DFT results

| Crystal | Space group | Case | Theory | E(ε) − E(0) [meV atom⁻¹] | Uniaxial stress (+ tensile, − compressive) [GPa] |
|---|---|---|---|---|---|
| Mg2 O6 Si1 Ti1 | R3 | uniaxial ε_[11-20] = +2.4%, ε_⊥ = 0 | DFT (PBEsol) | 5.969 | 8.914 |